First-principles data

| formula | system | functional | remark | initial-state O 1s binding-energy shift (relative to its element's mean in the defect-free film) [eV] | initial-state O 1s binding-energy shift (relative to the same atom without the defect) [eV] |
|---|---|---|---|---|---|
| amorphous In-Ga oxide (In:Ga = 2:1) | O atom (bonded to 3 In and 1 Ga; 2.72 Å from the defect) at interstitial H (charge -1; as H on metal; nearest metals In at 1.9 Å, In at 2.0 Å, In at 2.4 Å, Ga at 2.7 Å and Ga at 3.2 Å) | r²SCAN | not checked against measurements; a learned potential made the glass; usually not the lowest form at this charge; without the cell's charged background, about 0.2 eV higher per unit of positive charge; with the core hole its sign may differ | 0.07 | -0.17 |